Computed values

formula; system; functional; remark; minimum segregation energy over all sites, relative to a substitutional site in bulk Rh (negative if bound) [eV]
fcc Rh Σ11 (113)[1-10] symmetric tilt grain boundary containing S solute; 1 solute atom per 0.84 nm²; RPBE; the same calculation in r2SCAN missed its lab check; -0.64